DFT results

Calculations on AuBe5-type HfNi5 with SevenNet-0 (machine-learned potential) yield a volume of 12 Å³/atom.
Calculations on TeMoO6 in P6/mmm, hexagonal with PBEsol yield a volume of 15 Å³/atom.
With CHGNet 0.3.0 (machine-learned potential), we obtain for BaCdBiF in P4/nmm, tetragonal (remark: doubtful: it relaxed to a cell whose proportions differ from the given one's by over 8%) a volume of 29 Å³/atom.
Calculations on Pb2NbTiO6 in P4/mmm, tetragonal (biaxially strained by +3.6% in the (110) plane) with PBEsol yield a volume of 13 Å³/atom.
With PBEsol, we obtain for SrSc2NbO6 in R32, rhombohedral (at 4.5 GPa) a volume of 12 Å³/atom.
With PET-OMAD-S (machine-learned potential), we obtain for BaSrZrNbO6 in P4mm, tetragonal (biaxially strained by +2.4% in the (100) plane) a volume of 14 Å³/atom.
Calculations on Cs2Te3 in Cmc2_1, orthorhombic with r2SCAN yield a volume of 47 Å³/atom.
Calculations on Nb4Zn3Al6Si3 in Pmm2, orthorhombic with PET-OMat-S (machine-learned potential) yield a volume of 15 Å³/atom.
Calculations on TiWO5 in C2, monoclinic with PBEsol yield a volume of 11 Å³/atom.
With LDA, we obtain for MgO2 in R-3m a volume of 10 Å³/atom.
Calculations on LaAl2C in P6_222, hexagonal with PBE yield a volume of 18 Å³/atom.
With PBEsol, we obtain for Hf3Ti2Si3 in P6_3/mcm, hexagonal a volume of 17 Å³/atom.
Calculations on Fe5Co2PtNi2 in P4mm with r2SCAN yield a volume of 12 Å³/atom.
With MACE-MPA-0 (machine-learned potential), we obtain for ordered PbZr0.5Hf0.5O3 in P4/mmm, tetragonal a volume of 15 Å³/atom.
With r2SCAN, we obtain for Ce3Tl in Pm-3m, cubic (biaxially strained by +2% in the (001) plane) (remark: doubtful) a volume of 30 Å³/atom.
With PBE, we obtain for Al2CS in R3m (+2% uniaxial strain along [11-20]) a volume of 16 Å³/atom.